First-principles data

free-standing 6-cation-layer (100) slab of body-centred tetragonal P42/mnm GaN, 4 H2O adsorbed per side per 35 Å², (2×1) surface unit cell, indices of the 5.5 × 5.5 × 3.2 Å bulk cell | r²SCAN+rVV10 (remark: not checked against measurements) | mean metal–ligand bond length of surface OH species attached to 1 metal centre 1.88 angstrom | ⟨q_Bader⟩ of μ_1-OH at the surface -0.69 e